- Cu2ZrSn in P63/mmc, interstitial Si: DFT (r2SCAN) (remark: with the framework broken) binding energy of a single interstitial Si atom -1.88 eV
- WCo7 in P-6m2, no. 187, interstitial Si: DFT (r2SCAN) (remark: with one W atom pushed out of its site, with the framework broken) binding energy of a single interstitial Si atom -0.94 eV